zinc-blende SiGe [F-43m], +3.6% biaxial strain in the (110) plane
functional: Tersoff (force field)
V/N: 22.4 Å3/atom

orthorhombic InAuO [#67], at 6 GPa
functional: DFT (PBEsol)
V/N: 17.5 Å3/atom